Compound  Space group  Method  Average volume per atom [Å³/atom]
RbK2AgF4  Cmcm  r2SCAN  19.6
VRuRhAl  F-43m  r2SCAN  13.4